{"formula": "rearranged OH-terminated amorphous SiO2 after adsorption of 5.5 HF/nm²", "case": "lateral cell area of 1.45 nm²", "xc": "r²SCAN+rVV10", "remark": "a rebuilt layer, which a real surface needn't reach; from a provisional projection; one patch of a glass that a learned potential made", "⟨ICOHP⟩ of intact Si–O back bonds, before modification, surface Si sites taking up 1 added F [eV]": -8.83, "final-state average ICOHP of the unbroken back bonds to O of surface Si atoms having 1 added F neighbours [eV]": -9.17}
{"formula": "InGaZnO4 with an amorphous structure", "case": "O atom (bonded to 1 In and 2 Ga; 3.38 Å from the defect) at an O vacancy (charge 0; the missing O was bonded to 1 In, 1 Ga and 1 Zn; nearest metals In at 1.6 Å, Ga at 1.6 Å, Zn at 2.7 Å, Zn at 3.1 Å and Ga at 3.4 Å)", "xc": "r²SCAN", "remark": "such values missed their lab check; a learned potential made the glass; the sign means little, as η is near 1", "¹⁷O QCC (C_Q) [MHz]": -4.42, "asymmetry parameter η of the electric field gradient tensor": 0.99}
{"formula": "HBr adsorbed on fluorinated monoclinic HfO2(-111), with 18.3 F per nm²", "case": "coverage 0.76 per nm², intact", "xc": "RPA+rSE@PBEsol//r²SCAN+rVV10", "remark": "not checked against measurements; the surface is metastable, as it has a lower form", "adsorption energy, negative when adsorption is favourable [eV]": -0.36}